r²SCAN+rVV10//rev-vdW-DF2 predicts that Ru(OH)/RuSi(110) (CsCl-type, Ru/Si-terminated) (remark: the same calculation in rev-vdW-DF2 missed its lab check) has a formation energy relative to Ru(s), H2O(g) and H2(g) of 0.97 eV.
a collision-limit estimate on PBE0-D3(BJ) gives the gas-phase reaction Ag(hfac)(NMe3) → Ag(hfac) + NMe3 (hfac: hexafluoroacetylacetonato) (remark: not checked against measurements) an upper bound on log10(k∞/s⁻¹) at 200 °C of 5.9, an upper bound on log10(k∞/s⁻¹) at 300 °C of 8.1 and an upper bound on log10(k∞/s⁻¹) at 400 °C of 9.6.